DFT results

When MoNi3Ge2Si2 (Amm2) is calculated with DFT (LDA) (remark: doubtful: it includes the strain energy of another functional's geometry), the formation energy is -0.23 eV per atom. We ran MN15-L on Hf3SSeTe4 (P3m1) (at p = 2 GPa) and found that its N(E) within ~0.2 eV of E_F is 0.185 states/eV per atom. When C3H9ClSi (P21/m) (ε_biax = +3% in the (100) plane, all other strains zero) is calculated with HSE06+D3, the electron effective mass m* is 0.55 m_0. When Ta3NbW2Ag2 (Pmm2) (at p = 3 GPa) is calculated with DFT (PBEsol), the mean atomic volume is 16.7 A^3/atom. We ran DFT (LDA) on TiCr2S6 (C2/m) (-1.5% [010] uniaxial strain) (remark: doubtful: the run may have ended in a false, metastable or unconverged electronic or spin state) and found that its magnetic moment is 0.00 μB/atom. When Hg3ZnSTeSe2 (Amm2) is calculated with vdW-DF2, the mean atomic volume is 32.4 A^3/atom. When FePd3Ni4 (Immm) is calculated with PET-OMat-S (machine-learned potential), the Voigt–Reuss–Hill shear modulus is 71.63 GPa, the isotropic Young's modulus in the Voigt–Reuss–Hill (VRH) scheme is 176.9 GPa, the Voigt-Reuss-Hill Poisson ratio ν_VRH is 0.235, the polycrystalline P-wave velocity is 4.556 km/s, the transverse sound velocity v_t of the polycrystalline aggregate is 2.682 km/s and the θ_D from the mean sound velocity is 379.2 K. We ran DFT (PBEsol) on MgCu2Zn3O6 (P31m) and found that its K_0 is 140 GPa. When Sc2MnCuGe4 (Amm2) is calculated with DFT (PBEsol), the magnetic moment is 0.14 μB/atom. We ran DFT (LDA) on MnIr3Pd (Imm2) (remark: not the ground state) and found that its magnetic moment is 0.18 μB/atom. We ran optPBE-vdW on Ti3Ru2Tl3 (P-62m) and found that its mean atomic volume is 18.6 A^3/atom. We ran DFT (PBEsol) on SiAs2O7 (P63/m) and found that its calculated minimum direct band gap is 3.126 eV.